DFT results

Task: estimate the HSE result for an O vacancy with added 2 H near the interface of SiO2 on the polar faces of 4H-SiC (0.9 Å into the amorphous SiO2 from interface 1, the Si face, (0001), of 4H-SiC against SiO2) (remark: one site in one model; one charge is only metastable; this method missed its lab check).
Answer: transition level above valence band of 4H-SiC (+1/0) -0.25 eV